When a shorted capacitor of wurtzite Al0.67Sc0.33N (0001) between Mo(110) electrodes (8 cation planes thick, ordered alloy with zigzag chains of the rarer cation, bcc Mo strained to fit the film, abrupt single-domain model, with 1/3 H added for each outermost cation at its top interface) is calculated with PBEsol with a finer k-mesh on r²SCAN+rVV10 geometries (remark: not checked against measurements), the [E(P↑) − E(P↓)]/A is -0.33 J m-2.

When the short-circuited TiN(111)/Pca2_1-Hf₀.₅Zr₀.₅O₂(001)/TiN(111) heterostructure with each electrode terminated by its Ti plane (8 cation planes thick, ordered alloy, rock-salt TiN strained to fit the film, abrupt single-domain model, polarization counted from cubic fluorite, with Nb in place of the metal of the electrode's first plane at its top interface) is calculated with PBEsol with a finer k-mesh on r²SCAN+rVV10 geometries (remark: not checked against measurements), the [E(P↑) − E(P↓)]/A is -0.33 J m-2.

When a slab of Pca2_1 Hf₀.₅Zr₀.₅O₂(111) in contact on both sides with the (111) surface of short-circuited iridium electrodes (6 cation planes thick, ordered alloy, fcc Ir strained to fit the film, abrupt single-domain model, polarization counted from cubic fluorite, with 1/2 F added for each outermost cation at its top interface) is calculated with PBEsol with a finer k-mesh on r²SCAN+rVV10 geometries (remark: not checked against measurements), the [E(P↑) − E(P↓)]/A is -0.44 J m-2.

We ran spin-polarized r²SCAN+rVV10 on geometries relaxed without spin on a ferroelectric Pca2_1 Hf₀.₅Zr₀.₅O₂(001) film sandwiched between Mo(110) electrodes under short-circuit conditions (8 cation planes thick, ordered alloy, bcc Mo strained to fit the film, abrupt single-domain model, polarization counted from cubic fluorite, with V in place of all the outermost cations and 1/2 O added for each outermost cation at its top interface) (remark: not checked against measurements) and found that its [E(P↑) − E(P↓)]/A is -0.86 J m-2.

We ran PBEsol on r²SCAN+rVV10 geometries on a shorted capacitor of polar (Pca21) ZrO2 (001) between Mo(110) electrodes (8 cation planes thick, bcc Mo strained to fit the film, abrupt single-domain model, polarization counted from cubic fluorite, with 1 O added for each outermost cation at its top interface) (remark: not checked against measurements; an energy is sensitive to the k-mesh) and found that its [E(P↑) − E(P↓)]/A is -0.30 J m-2.

When a ferroelectric Pca2_1 ZrO₂(001) film sandwiched between W(110) electrodes under short-circuit conditions (8 cation planes thick, bcc W strained to fit the film, abrupt single-domain model, polarization counted from cubic fluorite, with 1/2 F added for each outermost cation at its top interface) is calculated with PBEsol with a finer k-mesh on r²SCAN+rVV10 geometries (remark: not checked against measurements), the [E(P↑) − E(P↓)]/A is -0.08 J m-2.

We ran spin-polarized r²SCAN+rVV10 on geometries relaxed without spin on ferroelectric orthorhombic (Pca2_1) Hf₀.₅Zr₀.₅O₂(001) sandwiched between RuAl(110) electrodes under short-circuit conditions (8 cation planes thick, ordered alloy, CsCl-type RuAl strained to fit the film, abrupt single-domain model, polarization counted from cubic fluorite, with 1 O added for each outermost cation at its top interface) (remark: not checked against measurements; an electrode reconstructed) and found that its [E(P↑) − E(P↓)]/A is -0.29 J m-2.

We ran spin-polarized r²SCAN+rVV10 on geometries relaxed without spin on a P4mm PbTiO₃(001) ferroelectric capacitor with RuO₂-terminated SrRuO₃(001) top and bottom electrodes in short circuit (t = 17 cation planes, PbO termination, cubic SrRuO₃ perovskite electrodes at the film's in-plane lattice constant, abrupt monodomain slab, complete Ca substitution of the film's top terminal cation plane) (remark: not checked against measurements) and found that its [E(P↑) − E(P↓)]/A is -0.05 J m-2.

When a ferroelectric Pca2_1 Hf₀.₅Zr₀.₅O₂(111) film sandwiched between Ru(0001) electrodes under short-circuit conditions (6 cation planes thick, ordered alloy, hcp Ru strained to fit the film, abrupt single-domain model, polarization counted from cubic fluorite, with W in place of the metal of the electrode's first plane at its top interface) is calculated with PBEsol with a finer k-mesh on r²SCAN+rVV10 geometries (remark: not checked against measurements), the [E(P↑) − E(P↓)]/A is 0.03 J m-2.